Computed values

PBEsol run on TiO2 in the rutile structure with Mg on 1 of the Ti sites and 1 O site left vacant in 8 formula units, lowest arrangement found, (110) film at -2% biaxial strain, space group Cm, the ideal rutile cell's axes a ≤ b, single domain at 0 K and fixed strain (remark: the same calculation in r2SCAN+rVV10 missed its lab check; for one orientation of the dopants; the cell is polar, so this may be a frozen ferroelectric's response; undoped rutile TiO2 comes out much too soft) finished: lowest principal static permittivity = 31.7, middle principal static permittivity = 43.9, highest principal static permittivity = 77.4
ωB97M-V//ωB97X-D3(BJ) run on gas-phase dissociative ionization e⁻ + InMe(SiMe3) → In(SiMe3) + CH3⁺ + 2 e⁻ (remark: not checked against measurements) finished: thermochemical threshold energy at 0 K = 11.21 eV
r2SCAN+rVV10 run on (2×1) reconstruction of clean Si(001), gain peak (mostly the antisymmetric stretch of H bonded to two Si) in the infrared difference spectrum (after less before, reacting groups only, field normal to the surface, 20 cm-1 line width) of the step Si2H6(g) → Si2H5* + H* (at the two atoms of one dimer (bare Si and bare Si)), 2.4 nm² cell (remark: not checked against measurements; this method's intensities are noisy on Si and Ge, and weak ones by twofold or more; the product may have lower forms) finished: infrared intensity gained (per cell, as that of one line of the same height) = 110 km/mol
DD-RSH-CAM run on AlN, interstitial Zn (remark: a lower state may be missing; this method missed its lab check) finished: highest stable charge = 2 e, lowest stable charge = -1 e
PBEsol run on P42/nmc tetragonal ZrO2, Sc on 18.8% of cation sites, compensating O vacancies on 4.69% of O sites, stress-free, one quasi-random Zr26Sc6O61 cell (remark: not checked against measurements) finished: calculated band gap (counting any defect levels) = 3.85 eV
HSE06 on r2SCAN geometries run on a-InGaZnO4 cooled at a rate of 270 × 10¹² K/s, In atom (bonded to 5 O; 3.29 Å from the defect) at interstitial H (charge +1; as a hydroxyl; nearest metals Zn at 2.6 Å, Ga at 2.7 Å, In at 2.7 Å, Zn at 2.7 Å and Zn at 2.8 Å) (remark: such values missed their lab check, which had only other elements; a learned potential made the glass) finished: quadrupole coupling C_Q of ¹¹⁵In = -184 MHz
r2SCAN+rVV10 on rescaled rev-vdW-DF2 geometries run on Cl in place of one Mo atom in the top plane of the stepped Mo(321) surface, Cl relaxes off the site (remark: the same calculation in rev-vdW-DF2 missed its lab check on pure metals) finished: substitution energy (Cl taken from gaseous HCl minus ½ H2, Mo returned to solid Mo) = -2.14 eV, segregation energy (from the like site 4.0 Å deep, negative if this site is favored) = -6.23 eV
r2SCAN+rVV10 run on H2S adsorbed on bare Rh(111), coverage 1.01 per nm², intact (remark: at best metastable, as a reacted form is lower in r2SCAN+rVV10) finished: net Bader charge on the adsorbate = 0.08 e, work function change on adsorption = -0.79 eV
transition-state theory on ωB97M-V//r2SCAN+rVV10 run on amorphous SiO2 with 4.1 OH per 100 Å² of surface, reaction O-H* + Ru(EtCp)2 → O-Ru(EtCp)* + EtCpH (Ru(EtCp)2 = bis(ethylcyclopentadienyl)ruthenium) at a full inhibitor layer of 1,3-dimethylimidazol-2-ylidene (bound by IMe + H* → C5H9N2*; 0.7 per nm²), 1.45 nm² cell, gas at 10 Pa (remark: not checked against measurements; one patch of a glass that a learned potential made; the slab has a lower form; with estimated vibrations) finished: Arrhenius activation energy of the reaction from the adsorbed state (250 °C) = 2.44 eV, log10 of the rate constant of the reaction from the adsorbed state in s⁻¹ (250 °C) = -12.4, log10 of the reverse rate constant in s⁻¹ (250 °C) = 3.8, Arrhenius activation energy of desorption of the gaseous product (250 °C) = 1.60 eV, log10 of the rate constant of desorption of the gaseous product in s⁻¹ (250 °C) = 2.4, log10 of the forward rate per site in s⁻¹, ignoring the reverse reaction (250 °C) = -16.5
r2SCAN+rVV10 run on clean Si(001)-2x1, reaction SiH2Cl2(g) → SiHCl2* + H* (dissociative adsorption; SiHCl2 goes to the P atom and H to the Si atom) at the two atoms of one dimer (bare Si and bare P), 2.36 nm² cell finished: length of the new Si-P bond in the product = 2.27 Å, length of the new H-Si bond in the product = 1.49 Å
harmonic transition-state theory on r2SCAN+rVV10//rev-vdW-DF2 run on the reaction Si(CH3)(N(C(CH3)(NCH3))(CH3))* → Me-amd* + SiCH3* on Ni(111), Me-amd: N,N'-dimethylacetamidinate (remark: the same calculation in rev-vdW-DF2 missed its lab check on barriers) finished: log10 of the forward rate constant in s⁻¹ (200 °C) = 10.0, log10 of the forward rate constant in s⁻¹ (300 °C) = 10.5, log10 of the forward rate constant in s⁻¹ (400 °C) = 10.8, log10 of the backward rate constant in s⁻¹ (300 °C, per site at unit coverages) = 7.8
r²SCAN run on Ga2O3 (amorphous), O atom (bonded to 3 Ga; 3.88 Å from the defect) at an O vacancy holding two H (charge +2; as one H on metal and a hydroxyl; the missing O was bonded to 3 Ga; nearest metals Ga at 1.8 Å, Ga at 1.9 Å, Ga at 2.4 Å, Ga at 3.1 Å and Ga at 3.5 Å) (remark: not checked against measurements; a learned potential made the glass; without the cell's charged background, about 0.2 eV higher per unit of positive charge; with the core hole its sign may differ) finished: initial-state O 1s binding-energy shift (relative to its element's mean in the defect-free film) = -0.12 eV, initial-state O 1s binding-energy shift (relative to the same atom without the defect) = -0.09 eV
rev-vdW-DF2 run on a 5-layer stack of BN in Ab Bc Ab Bc Cb stacking, sites lettered from the bottom, anions in capitals (remark: not checked against measurements) finished: valence band maximum relative to the vacuum above = -5.899 eV, conduction band minimum relative to the vacuum above = -1.725 eV
PBEsol on HSE06 geometries run on ZnO, N on the O site adjacent to an O vacancy, charge +2, spin 1/2, about Cs symmetry, nucleus: Zn with 3 O at 1.95 to 1.97 Å and 1 N at 2.06 Å, 2.06 Å from the atom with the most spin, mean of 2 alike finished: quadrupole coupling eQVzz/h of ⁶⁷Zn = 13.1 MHz, net spin on the atom (in its Voronoi cell) = 0.051 electrons
r2SCAN+rVV10 run on amorphous Al2O3 with 7.2 OH per 100 Å² of surface, reaction O-H* + B2H6 → O-B2H5* + H2, 1.11 nm² cell (remark: one patch of a glass that a learned potential made; other bonds change too; the slab has a lower form) finished: Bader charge of the reacting B atom at the transition state = 2.09 e
PBEsol on r2SCAN+rVV10 geometries run on t-HfO2 (110) slab in vacuum (P42/nmc, 6 cation layers), indexed on a 3.6 × 3.6 × 5.2 Å cell, with 2 HCl taken up on each face per 26 Å² cell (remark: not checked against measurements; it may have no barrier to the lower form; sensitive to the arrangement of H; only metastable) finished: magnitude of the difference between its faces' vacuum levels = 0.01 eV
r2SCAN ΔSCF on r2SCAN+rVV10 geometries run on bare NiSi(010), in the setting Pnma, whose b is the shortest axis, surface Si atom (bonded to 4 Ni and Si, and to Mo of the adsorbate; 0.2 Å above the adsorbate-free surface's top heavy atom) beside reacted MoOCl4 (split into Cl3MoO (on Ni and Si) and Cl (on Si)), coverage 0.89 per nm² (remark: its lab check passed, but had no case like this; the thin slab distorts; the surface is metastable, as it has a lower form; other products may be lower) finished: core-level Si 2p3/2 binding energy (from the Fermi level, calibrated to one measured line) = 98.73 eV, core-level Si 2p3/2 binding-energy shift (relative to the substrate's own line) = -0.84 eV, initial-state part of the Si 2p3/2 shift (relative to the substrate's own line) = -0.80 eV, final-state (screening) part of the Si 2p3/2 shift (relative to the substrate's own line) = -0.04 eV
r2SCAN+rVV10 run on pseudomorphic Mg on Nb(100), 2 monolayers finished: work function = 3.66 eV, shortest distance from the first layer to substrate Nb = 3.00 Å, magnitude of the top layer's Hirshfeld spin moment per atom = 0.00 μB
PBEsol run on Al-doped polar orthorhombic (Pca2_1) Hf0.5Zr0.5O2 with Al on 6.25% of cation sites, compensating vacancies on 1.56% and uncompensated vacancies on 3.12% of the O sites, stress-free, one quasi-random Hf15Zr15Al2O61 cell, single domain, axis 1 the long one and 3 along the polarization as counted from fluorite (remark: not checked against measurements) finished: elastic constant C11 = 344 GPa, elastic constant C22 = 365 GPa, elastic constant C33 = 356 GPa, elastic constant C23 = 125 GPa, elastic constant C13 = 108 GPa, elastic constant C12 = 137 GPa
rev-vdW-DF2//r2SCAN+rVV10 run on dicobalt hexacarbonyl tert-butylacetylene adsorbed on bare anatase TiO2(101), coverage 0.52 per nm², intact (remark: not checked against measurements) finished: adsorption energy (negative if bound) = -0.92 eV
scalar-relativistic PBE0 run on pair of neutral I and Ir atoms in vacuum, lowest electronic state found, head-on collision, by centre-of-mass energy (remark: not checked against measurements; lacks spin-orbit coupling, which matters here) finished: distance of closest approach (at 1 eV) = 1.948 Å, distance of closest approach (at 3 eV) = 1.875 Å, distance of closest approach (at 10 eV) = 1.722 Å, distance of closest approach (at 30 eV) = 1.524 Å, distance of closest approach (at 100 eV) = 1.268 Å
r²SCAN run on polar orthorhombic (Pca21) ZrO2 with Fe on 6.25% of the cation sites and compensating vacancies on 1.56% of the O sites, stress-free, one quasi-random Zr30Fe2O63 cell (remark: not checked against measurements) finished: mean optical permittivity = 5.12
PBEsol run on Ru (P63/mmc, hexagonal), hop of a single Sn impurity into an adjacent Ru vacancy, 2.7 Å jump with fractional vector 1, 1, 0 (remark: not checked against measurements) finished: energy barrier = 0.95 eV
r2SCAN+rVV10//rev-vdW-DF2 run on reaction Ni(CO)4* → Ni(CO)3* + CO* on Al/Ni-terminated NiAl(110) precovered with 2.1 C2H5 per nm², 0.94 nm² cell (remark: the same calculation in rev-vdW-DF2 missed its lab check on clean surfaces' barriers; no saddle was found on the path) finished: energy of the proposed path's top relative to the gas-phase reactant = -2.22 eV
PBEsol run on Ta54C36N10 in the amorphous state, melt-quenched (remark: some light atoms bonded to each other; one sample is partly crystalline; a learned potential made the glass) finished: density of states at the Fermi level = 0.36 states/(eV atom)
transition-state theory on r2SCAN+rVV10 run on otherwise clean Si(001)-2×1 with one C atom in the nearest like top site not bonded to the site, reaction SiH2Cl* → SiHCl* + H* (decomposition of an adsorbed fragment; the group's H moves to a surface Si atom that is three or more bonds from its site, and its Si atom bonds to a surface C atom that is two bonds from its site) at the two atoms of one dimer (Si-SiH2Cl and Si-Cl), 2.36 nm² cell (remark: this method missed its lab check on barriers; a lower path may exist; the reference surface relaxed to a lower form) finished: log10 of the rate constant of crossing the barrier in s⁻¹ (400 °C) = 1.9, log10 of the rate constant of crossing the barrier in s⁻¹ (600 °C) = 4.4, log10 of the rate constant of crossing the barrier in s⁻¹ (800 °C) = 5.9, log10 of the rate constant of crossing the barrier in s⁻¹ (1000 °C) = 7.0
r²SCAN run on a-GaZnO (Ga:Zn = 1:2), Zn atom (neighbours O at 1.98, 2.03, 2.05, 2.12 and 2.27 Å; H at 1.72 Å; nearest metal Zn at 2.73 Å; 1.72 Å from the defect) at interstitial H (charge 0; as H on metal; nearest metals Zn at 1.7 Å, Ga at 1.9 Å, Ga at 2.7 Å, Zn at 2.9 Å and Ga at 2.9 Å) (remark: a learned potential made the glass; the structure isn't a minimum in HSE06; this form is never the stable one in HSE06) finished: net s spin on the atom (in its PAW sphere) = -0.008 electrons, net p spin on the atom (in its PAW sphere) = -0.001 electrons, net d spin on the atom (in its PAW sphere) = 0.071 electrons
rev-vdW-DF2//r2SCAN+rVV10 run on bare W(110) slab, reaction Mo(MeCp)(CO)2(NO) → O* + C8H7MoNO2* (Mo(MeCp)(CO)2(NO) = dicarbonyl(methylcyclopentadienyl)(nitrosyl)molybdenum) at a full inhibitor layer of (dimethylamino)trimethylsilane (bound by SiMe3(NMe2) → SiC5H14N* + ½ H2; 2.0 per nm²), 1.48 nm² cell (remark: not checked against measurements; the inhibitors move aside, over an unknown barrier) finished: reaction energy (from the separated reactants to the adsorbed products) = -4.14 eV
scalar-relativistic CCSD(T) run on pair of neutral In and Xe atoms in vacuum, lowest electronic state found, classical scattering by the repulsive part of the potential, by centre-of-mass energy (remark: not checked against measurements; less sure, as one determinant describes the pair poorly) finished: momentum-transfer cross section (at 1000 eV) = 2.12 Å², momentum-transfer cross section (at 3000 eV) = 1.13 Å²
RPBE run on the N-terminated rock-salt TaN(111) / bcc W(110) junction, listed from the bottom up, matched at 5:6 surface cells, strained by up to 1%, each crystal's close-packed rows turned from the last one's by 19° (remark: the same calculation in r2SCAN missed its lab check; an idealized interface) finished: work of adhesion (between the lower TaN and the upper W) = 1.88 J/m²
r2SCAN+rVV10 run on single Ag atom on unsupported 1H-phase WS2 monolayer with a W vacancy and three of the S atoms bonded to it also missing, cut from the upper face, where it lands from below (remark: this method missed its lab check) finished: height above the sheet's mid-plane = -2.13 Å
TASK on r2SCAN geometries run on Si3Ge (P-4m2) with 12.5% P occupancy of the Ge sites (dopant density 1.5×10²¹ cm⁻³), ordered alloy, periodic array of neutral dopants, at the undoped r2SCAN lattice, no spin-orbit coupling (remark: not checked against measurements) finished: dopant scattering potential for electrons (rms matrix element times cell volume, between states 1.14 Å⁻¹ apart and 0.20 eV from the band edge) = 22 eV Å³